When a t-Hf0.5Zr0.5O2 (112) slab in vacuum (P42/nmc, 8 cation layers) (1 HCl adsorbed on each side of the slab per 37 Å² cell, Hf and Zr on alternating planes, indexed to a 3.6 × 3.6 × 5.2 Å bulk cell) is calculated with one-shot HSE06 on r2SCAN+rVV10 orbitals and geometries (remark: this method missed its lab check; it may have no barrier to the lower form; sensitive to the arrangement of H; only metastable; the k-mesh can miss a band edge), the bulk-referenced ionization potential on the side with the higher vacuum level is 9.66 eV and the bulk-referenced IP of the surface with the lower vacuum energy is 9.52 eV.